DFT results

r²SCAN gives Ge1 Mg1 Sc1 [I4/mmm] a crystallographic density Dx of 4.00 g/cm^3, a decomposition energy (negative if stable) of -6 meV/atom, a cohesion energy of 3.85 eV atom⁻¹ and a total DOS at the Fermi energy of 0.32 per eV per atom.
Measurements on B3 La1 O6 (C2/c) find a density of 4.2 g/cm³ (single crystal, X-ray density, X-ray diffraction). r²SCAN predicts that B3 La1 O6 [R3] has a crystallographic density Dx of 5.08 g/cm^3, a decomposition energy (negative if stable) of 25 meV/atom and a cohesion energy of 6.91 eV atom⁻¹.
r²SCAN+rVV10 gives Br6 Rb3 Tl1 [R3̄c] a crystallographic density Dx of 4.51 g/cm^3 and a cohesion energy of 2.79 eV atom⁻¹.
r²SCAN predicts that Gd2 Ir3 Os1 [R3̄m] has a crystallographic density Dx of 16.52 g/cm^3, a decomposition energy (negative if stable) of 8 meV/atom, a cohesion energy of 6.93 eV atom⁻¹ and a total DOS at the Fermi energy of 0.62 per eV per atom.
r²SCAN+rVV10 predicts that half-Heusler LuPtSb has a crystallographic density Dx of 12.08 g/cm^3, a decomposition energy (negative if stable) of -206 meV/atom and a cohesion energy of 5.80 eV atom⁻¹.
PBEsol gives Ag1 C4 Cs3 [I4̄m2] a crystallographic density Dx of 3.80 g/cm^3.
r²SCAN predicts that scheelite-type EuWO₄ has a crystallographic density Dx of 7.82 g/cm^3, a decomposition energy (negative if stable) of -103 meV/atom and a cohesion energy of 6.45 eV atom⁻¹.
r²SCAN gives Fe2 Se10 Sr7 [C2/m] a crystallographic density Dx of 4.54 g/cm^3 and a cohesion energy of 4.27 eV atom⁻¹.
Experiment gives Na1 S2 Sb1 (β, NaCl type, high-temperature modification, Fm-3m) a density of 3.54 g/cm³ (directly measured, not X-ray density). PBE gives Na1 S2 Sb1 [P2₁/c] a crystallographic density Dx of 3.35 g/cm^3, a decomposition energy (negative if stable) of 18 meV/atom and a cohesion energy of 3.15 eV atom⁻¹.
r²SCAN gives Ac1 Cu1 S2 [P4/nmm] a crystallographic density Dx of 6.79 g/cm^3, a cohesion energy of 4.89 eV atom⁻¹ and a total DOS at the Fermi energy of 0.052 per eV per atom.
PBE gives Cs3VSe4 [I-43m] a crystallographic density Dx of 3.85 g/cm^3, a decomposition energy (negative if stable) of -90 meV/atom and a cohesion energy of 3.32 eV atom⁻¹.
PBE predicts that B1 Cs2 Li1 S3 [Pc] has a crystallographic density Dx of 2.40 g/cm^3, a decomposition energy (negative if stable) of 26 meV/atom and a cohesion energy of 3.70 eV atom⁻¹.
r²SCAN predicts that Ag5 Gd1 Mg4 [P4/m] has a crystallographic density Dx of 6.80 g/cm^3, a decomposition energy (negative if stable) of 43 meV/atom, a cohesion energy of 2.71 eV atom⁻¹ and a total DOS at the Fermi energy of 0.38 per eV per atom.
PBE predicts that ordered EuTe₀.₅S₀.₅ [R3̄m] has a crystallographic density Dx of 6.49 g/cm^3, a decomposition energy (negative if stable) of 41 meV/atom, a cohesion energy of 4.24 eV atom⁻¹ and a total DOS at the Fermi energy of 0.39 per eV per atom.
r²SCAN+rVV10 predicts that Cr1 Cu1 La2 O6 [R3̄] has a crystallographic density Dx of 7.00 g/cm^3 and a cohesion energy of 6.12 eV atom⁻¹.
PBE predicts that I1 La3 Sn2 [C2/m] has a crystallographic density Dx of 6.02 g/cm^3, a decomposition energy (negative if stable) of 47 meV/atom, a cohesion energy of 4.31 eV atom⁻¹ and a total DOS at the Fermi energy of 0.29 per eV per atom.
r²SCAN predicts that Na3Ca2Ru2Si2 [I4/mmm] has a crystallographic density Dx of 2.88 g/cm^3, a decomposition energy (negative if stable) of -19 meV/atom, a cohesion energy of 3.71 eV atom⁻¹ and a total DOS at the Fermi energy of 0.51 per eV per atom.
r²SCAN gives Ca1 In1 Zn1 [P6₃/mmc] a crystallographic density Dx of 5.14 g/cm^3, a cohesion energy of 2.43 eV atom⁻¹ and a total DOS at the Fermi energy of 0.33 per eV per atom.
r²SCAN predicts that Mn1 O3 V1 [Cc] has a crystallographic density Dx of 5.07 g/cm^3 and a cohesion energy of 5.64 eV atom⁻¹.
r²SCAN gives KPtAu [Imma] a crystallographic density Dx of 11.48 g/cm^3, a cohesion energy of 3.63 eV atom⁻¹ and a total DOS at the Fermi energy of 0.33 per eV per atom.
r²SCAN predicts that GdCmO3 [P3m1] has a crystallographic density Dx of 10.28 g/cm^3, a decomposition energy (negative if stable) of 23 meV/atom and a cohesion energy of 6.85 eV atom⁻¹.
r²SCAN predicts that Pb1 Rh1 [P6/mmm] has a crystallographic density Dx of 12.28 g/cm^3, a cohesion energy of 4.28 eV atom⁻¹ and a total DOS at the Fermi energy of 0.32 per eV per atom.
r²SCAN+U gives F15 Fe4 Mn1 [C2/c] a crystallographic density Dx of 3.70 g/cm^3 and a decomposition energy (negative if stable) of 9 meV/atom.
r²SCAN+U predicts that B2 Fe1 O6 Y1 [R32] has a crystallographic density Dx of 4.19 g/cm^3 and a decomposition energy (negative if stable) of 26 meV/atom.
PBE gives Ba1 Mg1 [Pm3̄m] a crystallographic density Dx of 3.24 g/cm^3, a decomposition energy (negative if stable) of 9 meV/atom, a cohesion energy of 1.75 eV atom⁻¹ and a total DOS at the Fermi energy of 0.80 per eV per atom.
PBE predicts that C2 Mo1 Nb1 [R3̄m] has a crystallographic density Dx of 8.17 g/cm^3, a decomposition energy (negative if stable) of 156 meV/atom, a cohesion energy of 7.45 eV atom⁻¹ and a total DOS at the Fermi energy of 0.50 per eV per atom.
r²SCAN+U gives CsFe2F7 [Pmma] a crystallographic density Dx of 4.00 g/cm^3 and a decomposition energy (negative if stable) of 4 meV/atom.
Measurements on Au1 Cs1 (CsCl type, Pm-3m) find a density of 7.065 g/cm³. PBE gives Au1 Cs1 [Cmcm] a crystallographic density Dx of 6.50 g/cm^3, a decomposition energy (negative if stable) of -72 meV/atom and a cohesion energy of 2.21 eV atom⁻¹.
r²SCAN gives As2 Eu1 Th2 [R3̄m] a crystallographic density Dx of 8.43 g/cm^3, a decomposition energy (negative if stable) of 204 meV/atom, a cohesion energy of 5.08 eV atom⁻¹ and a total DOS at the Fermi energy of 0.32 per eV per atom.
As measured, ZrCu (amorphous) has a density of 7.3 g/cm³ (melt-spun metallic glass ribbon). r²SCAN predicts that ZrCu [Cm] has a crystallographic density Dx of 7.40 g/cm^3, a decomposition energy (negative if stable) of 21 meV/atom, a cohesion energy of 4.93 eV atom⁻¹ and a total DOS at the Fermi energy of 0.88 per eV per atom.
r²SCAN predicts that Eu2 In1 N1 [R3̄m] has a crystallographic density Dx of 7.51 g/cm^3, a decomposition energy (negative if stable) of 88 meV/atom, a cohesion energy of 3.72 eV atom⁻¹ and a total DOS at the Fermi energy of 1.54 per eV per atom.
In experiments on Mn3 O4 (hausmannite, I41/amd), the density is 4.7 g/cm³ (printed as specific gravity). In experiments on Mn3 O4 (rhombic), the cohesive energy is 4.7658 eV per atom (0 K). r²SCAN predicts that Mn3 O4 [Cmmm] has a crystallographic density Dx of 4.91 g/cm^3, a decomposition energy (negative if stable) of 123 meV/atom, a cohesion energy of 4.97 eV atom⁻¹ and a total DOS at the Fermi energy of 0.20 per eV per atom.